Calculated properties

ilmenite-type MgSnO3 (R-3), at 300 K
functional: DFT (r2SCAN)
intragranular κ_lat along the a axis (grain size 100 nm): 7.5 W/(m·K)
lattice thermal conductivity along the b axis within a single 100 nm grain: 7.5 W/(m·K)
lattice thermal conductivity κL of an individual 100 nm crystallite along the c axis: 6.2 W/(m·K)

Zn2Si2SbAs3 (C2), temperature: 600 K
functional: DFT (r2SCAN)
intragranular κ_lat along the a axis (grain size 100 nm): 3.5 W/(m·K)
lattice thermal conductivity along the b axis within a single 100 nm grain: 3.9 W/(m·K)
lattice thermal conductivity κL of an individual 100 nm crystallite along the c axis: 4.0 W/(m·K)

Tb3CuSnS7 (P63), at 600 K
functional: DFT (r2SCAN)
intragranular κ_lat along the a axis (grain size 100 nm): 0.56 W/(m·K)
lattice thermal conductivity along the b axis within a single 100 nm grain: 0.56 W/(m·K)
lattice thermal conductivity κL of an individual 100 nm crystallite along the c axis: 0.64 W/(m·K)

ZrSi2O6 (C2/c), temperature: 600 K
functional: DFT (r2SCAN)
intragranular κ_lat along the a axis (grain size 100 nm): 2.9 W/(m·K)
lattice thermal conductivity along the b axis within a single 100 nm grain: 3.0 W/(m·K)
lattice thermal conductivity κL of an individual 100 nm crystallite along the c axis: 5.2 W/(m·K)

P-phase Cu2MoS4, temperature: 600 K
functional: r2SCAN+rVV10
intragranular κ_lat along the a axis (grain size 100 nm): 3.7 W/(m·K)
lattice thermal conductivity along the b axis within a single 100 nm grain: 3.7 W/(m·K)
lattice thermal conductivity κL of an individual 100 nm crystallite along the c axis: 0.59 W/(m·K)

magnesium tantalum nitride Mg2TaN3 (C2/c), temperature: 600 K
functional: DFT (r2SCAN)
intragranular κ_lat along the a axis (grain size 100 nm): 6.7 W/(m·K)
lattice thermal conductivity along the b axis within a single 100 nm grain: 3.8 W/(m·K)
lattice thermal conductivity κL of an individual 100 nm crystallite along the c axis: 8.0 W/(m·K)

LiZnPSe4 (I-4), temperature: 600 K
functional: r2SCAN+rVV10
intragranular κ_lat along the a axis (grain size 100 nm): 0.92 W/(m·K)
lattice thermal conductivity along the b axis within a single 100 nm grain: 0.92 W/(m·K)
lattice thermal conductivity κL of an individual 100 nm crystallite along the c axis: 1.1 W/(m·K)

Li2CaGeO4 (I-42m), temperature: 300 K
functional: DFT (r2SCAN)
intragranular κ_lat along the a axis (grain size 100 nm): 6.6 W/(m·K)
lattice thermal conductivity along the b axis within a single 100 nm grain: 6.6 W/(m·K)
lattice thermal conductivity κL of an individual 100 nm crystallite along the c axis: 4.2 W/(m·K)